Computed values

We ran r²SCAN-L on Sc2Si (P63/mmc) and found that its mean density of states in a window of roughly ±0.2 eV centred on EF is 1.329 states/eV per atom.
We ran r2SCAN on TaNbCN (Pmm2) and found that its D_calc is 11.17 g/cc, its mean NN distance is 2.228 Å, its a-axis lattice constant is 2.865 Å, its unit cell dimension b is 2.996 Å, its c-axis length is 5.194 Å and its average nearest-neighbor distance at the 6-coordinate Nb site is 2.263 Å.
When Zr3NbO8 (P-43m) is calculated with MACE-MPA-0 (machine-learned potential), the incompressibility is 209 GPa.
We ran PBEsol on NaBaAgSnS4 (I-4) (at 2 GPa) and found that its low-frequency dielectric constant is 12.0.
When ordered Zn0.5Hg0.5S0.25Se0.25Te0.5 (Fmm2) is calculated with PBEsol, the formation energy from the elements is -0.33 eV atom⁻¹.
When In6Hf (Fm-3m) is calculated with PBEsol, the formation energy from the elements is -0.05 eV atom⁻¹.
When Zn4NiSc (P-6m2) (on the lattice of YNiZn4) is calculated with r2SCAN, the computed Eg is 0.00 eV.
When CrB4 (Immm) (+0.8% biaxial strain in the (001) plane) is calculated with HSE06, the computed Eg is 0.00 eV.
When PtZrS2Se2 (P3m1) is calculated with LDA, the average volume per atom is 20.4 Å³/atom.
We ran PBEsol on SrCaLi2P2 (P-3m1) and found that its incompressibility is 50 GPa.
When AgZn5Au2La4 (Fmm2) is calculated with HSE03 (remark: doubtful: the cell and its end members may not have kept one structure), the mixing enthalpy with respect to Pmm2 La2AuAg3 and Pmm2 La2AuZn3 is -5.908 meV atom⁻¹.
We ran r2SCAN on Hf3NbC4 (Pmmm) and found that its Debye temperature derived from elastic moduli is 605.2 K.